Mg2Zn2CdO5 (space group Cm)
functional: DFT (LDA)
energy of mixing from Mg2Zn3O5 and Mg2Cd3O5 in the Cm structure: 6.566 meV/atom